Compound & Space group & Case & Functional & Remark & Result \\
\hline
tetragonal TiPtNiZn & I-4m2 & - & r2SCAN meta-GGA & - & DOS near E_F (about ±0.4 eV) 0.575 states/eV per atom \\
tetragonal Cu3SbSe4 & I-42m & - & r2SCAN meta-GGA & - & DOS near E_F (about ±0.4 eV) 0.339 states/eV per atom \\
triclinic ScCu2Zn10 & P-1 & neutral B_i, 26-atom cell & DFT (PBEsol) & - & DOS near E_F (about ±0.4 eV) 0.252 states/eV per atom \\
trigonal Hf2ZrTi3N6 & P3m1 & - & optB88-vdW & - & DOS near E_F (about ±0.4 eV) 0.331 states/eV per atom \\
Ba2Au3Zn4Sn & C222 & Ag substituting for Zn (site 2 of 3), 1 in 12 & HSE06 hybrid DFT & - & DOS near E_F (about ±0.4 eV) 0.406 states/eV per atom \\
tetragonal RhCo8S8 & I4/mmm & Zn_Co, 1 in 16 & DFT (PBEsol) & - & DOS near E_F (about ±0.4 eV) 0.450 states/eV per atom \\
hexagonal NbNi2Al & P63/mmc & Ga_Al, 1 in 8 & OFR2 & - & DOS near E_F (about ±0.4 eV) 0.568 states/eV per atom \\
trigonal Ta2WSe4Te2 & P3m1 & - & HSE12 & doubtful: the cell's symmetry or starting geometry may have kept it from a lower structure & DOS near E_F (about ±0.4 eV) 0.421 states/eV per atom \\
trigonal Ba3Fe2InO9 & P-3m1 & neutral V_Ba (site 1 of 2), 30-atom cell & r2SCAN+rVV10 & - & DOS near E_F (about ±0.4 eV) 0.239 states/eV per atom; degree of spin polarisation around E_F -18.09 %; total spin moment per cell 14.57 μ_B; largest on-site spin moment 2.977 μ_B \\
tetragonal Zr5Te4 & I4/m & Cl_Te, 1 in 12 & HSE06 hybrid DFT & - & DOS near E_F (about ±0.4 eV) 0.493 states/eV per atom \\
hexagonal CaPtP & P-6m2 & - & rev-vdW-DF2 & - & DOS near E_F (about ±0.4 eV) 0.424 states/eV per atom \\
tetragonal Sc4FeRh3 & I4/mmm & neutral V_Rh (site 1 of 2), 32-atom cell & HISS & - & DOS near E_F (about ±0.4 eV) 0.334 states/eV per atom \\